Computed values

Calculations on In7GaV8O28 in C2 with r2SCAN+U yield a shear modulus of 47 GPa and a Young's modulus of 126 GPa.

Calculations on a Sc_Ti center in Ruddlesden-Popper TiSr2O4 with the study of a defect (r2SCAN, against HSE06's band edges, with one trapped carrier's self-interaction removed) yield a defect's formation energy in mid-gap, under the growth that favours it of 0.04 eV and a defect's formation energy in mid-gap on its cheapest site, under the growth that favours it of 0.04 eV.

In experiments on La2SiO5 (P21/c), the refractive index is 1.875 (at 589 nm, greatest principal value). With HSE06, of the electrons alone, at long wavelengths, we obtain for La2SiO5 in #14 a birefringence of 0.036 and a refractive index of 1.851.

With r2SCAN+rVV10, we obtain for In2Te3 in #164 a barrier to sliding of 4.59 meV/Å².

With r²SCAN, we obtain for a (010) slab of Cu2Mg2Ca in #65 a surface energy of 0.74 J/m².

With r²SCAN, we obtain for Ce2Pt3ZnSi4 in P-4m2 a magnetic moment of 0.00 μB per atom.

With r²SCAN, we obtain for a V_Cu^{0} center in InAgCuTm in #216 (remark: 4f moments left out) a change of the net moment by a vacancy of 0.00 μB.

With r²SCAN, we obtain for In5RuLa in #123 a density of 7.96 g/cm³, an energy above competing phases of 3 meV/atom, a cohesive energy of 3.61 eV/atom and a states at Fermi level of 0.37 per eV per atom.